Computed values

DFT-HSE06 gives F on O's site next to Y on Hf's site in HfO2 (Pca21) (charge +1, spin 1/2, on the O site with 3 Hf at a mean 2.10 Å, about C1 symmetry, nucleus: O with 2 Hf at 2.12 to 2.17 Å, 1 Y at 2.36 Å and 1 O at 2.39 Å, with the most spin) (remark: the electron may be partly the host's own) a p-orbital spin population in the atom's PAW sphere of 0.562 electrons.
DFT-HSE06 predicts that interstitial Ir in alpha-Al2O3 (R-3c) (charge +2, spin 1/2, about Ci symmetry, nucleus: O with 4 Al at 1.88 to 2.08 Å and 1 Ir at 2.22 Å, 2.22 Å from the atom with the most spin, mean of 2 alike) has a p-orbital spin population in the atom's PAW sphere of 0.122 electrons.
DFT-HSE06 gives F on O's site next to a vacancy of Ge in alpha-quartz GeO2 (P3121) (charge 0, spin 1/2, about C1 symmetry, nucleus: O with 2 Ge at 1.74 to 1.75 Å, 2.88 Å from the atom with the most spin) a p-orbital spin population in the atom's PAW sphere of 0.011 electrons.
DFT-HSE06 predicts that a complex of Al on the Zr site and C on the O site in ordered Hf₀.₅Zr₀.₅O₂ (Pc) (polar orthorhombic phase, Hf and Zr in alternate (001) planes, charge 0, spin 1/2, on the O site with 1 Hf and 2 Zr at a mean 2.11 Å, about C1 symmetry, nucleus: O with 1 C at 1.48 Å, 1 Zr at 2.11 Å and 2 Hf at 2.21 to 2.84 Å, 1.48 Å from the atom with the most spin) has a p-orbital spin population in the atom's PAW sphere of 0.037 electrons.
DFT-HSE06 predicts that a complex of Ti on the Mg site and the H interstitial in magnesium oxide (Fm-3m) (charge -1, spin 1, about C3v symmetry, nucleus: O with 6 Mg at 2.00 to 2.23 Å and 1 H at 2.05 Å, 3.74 Å from the atom with the most spin) has a p-orbital spin population in the atom's PAW sphere of -0.004 electrons.
DFT-HSE06 gives Ca on Ga's site next to N on O's site in beta-Ga2O3 (C2/m) (charge +3, spin 1/2, on the O site with 3 Ga at a mean 1.91 Å and the Ga site with 6 O at a mean 2.00 Å, about C1 symmetry, nucleus: N with 2 O at 1.33 to 1.36 Å and 1 Ga at 2.24 Å, part of the defect and with the most spin) a p-orbital spin population in the atom's PAW sphere of 0.461 electrons.
DFT-HSE06 predicts that Hf on the Y site in C-type yttrium oxide (charge 0, spin 1/2, on the Y site with 6 O at a mean 2.28 Å, about C1 symmetry, nucleus: O with 1 Hf at 2.06 Å and 3 Y at 2.30 to 2.37 Å, 2.37 Å from the atom with the most spin) has a p-orbital spin population in the atom's PAW sphere of 0.010 electrons.
DFT-HSE06 predicts that a complex of Y on the Hf site and the H interstitial in hafnon (hafnium silicate) (charge +1, spin 1/2, about C1 symmetry, nucleus: O with 1 Si at 1.66 Å and 2 Hf at 2.20 to 2.26 Å, 2.43 Å from the atom with the most spin) has a p-orbital spin population in the atom's PAW sphere of 0.252 electrons.
DFT-HSE06 gives Mn on the Zr site in m-zirconia (charge -1, spin 2, about C1 symmetry, nucleus: O with 1 Mn at 1.93 Å and 2 Zr at 2.06 Å, 1.93 Å from the atom with the most spin) a p-orbital spin population in the atom's PAW sphere of -0.029 electrons.
DFT-HSE06 gives Be on the In site in bixbyite indium oxide (Ia-3) (charge 0, spin 1/2, on the In site with 6 O at a mean 2.19 Å, about C1 symmetry, nucleus: O with 3 In at 2.18 to 2.25 Å, with the most spin) (remark: a lower, rearranged state exists) a p-orbital spin population in the atom's PAW sphere of 0.694 electrons.
DFT-HSE06 predicts that a complex of Fe on the Ga site and S on the N site in hexagonal gallium nitride (charge +1, spin 5/2, about C3v symmetry, nucleus: N with 1 Fe at 1.93 Å and 3 Ga at 1.94 to 1.96 Å, 1.93 Å from the atom with the most spin, mean of 3 alike) has a p-orbital spin population in the atom's PAW sphere of 0.113 electrons.
DFT-HSE06 predicts that a complex of Be on the Al site and S on the N site in w-aluminum nitride (charge +1, spin 1/2, about Cs symmetry, nucleus: N with 3 Al at 1.90 Å, with the most spin) has a p-orbital spin population in the atom's PAW sphere of 0.482 electrons.
DFT-HSE06 predicts that Pd on Sn's site in rutile SnO2 (P42/mnm) (charge +1, spin 1/2, about C2v symmetry, nucleus: O with 1 Pd at 1.95 Å and 2 Sn at 2.27 Å, with the most spin) has a p-orbital spin population in the atom's PAW sphere of 0.635 electrons.
DFT-HSE06 predicts that a complex of C on the N site and a N antisite on the O site in disilicon dinitride oxide (Cmc2₁) (charge -1, spin 1/2, about C1 symmetry, nucleus: N with 2 Si at 1.62 Å, part of the defect, 2.76 Å from the atom with the most spin) has a p-orbital spin population in the atom's PAW sphere of 0.061 electrons.
DFT-HSE06 gives La on Zr's site next to interstitial H in ZrSiO4 (I41/amd) (charge -1, spin 1/2, about C1 symmetry, nucleus: O with 1 Si at 1.61 Å and 2 Zr at 2.20 to 2.22 Å, 2.22 Å from the atom with the most spin) (remark: this charge is never the stable one) a p-orbital spin population in the atom's PAW sphere of 0.001 electrons.
DFT-HSE06 predicts that a complex of Ag on the Zn site and Mg on the Zn site in B4 zinc oxide (charge 0, spin 1/2, about C1 symmetry, nucleus: O with 3 Zn at 1.95 to 1.96 Å and 1 Ag at 2.23 Å, 2.23 Å from the atom with the most spin) has a p-orbital spin population in the atom's PAW sphere of 0.115 electrons.
DFT-HSE06 gives a complex of Sr on the La site and Y on the La site in hexagonal lanthanum oxide (charge 0, spin 1/2, about C1 symmetry, nucleus: O with 1 Y at 2.42 Å, 1 O at 2.49 Å, 3 La at 2.66 to 2.93 Å and 1 Sr at 2.72 Å, with the most spin) (remark: a lower, rearranged state exists) a p-orbital spin population in the atom's PAW sphere of 0.494 electrons.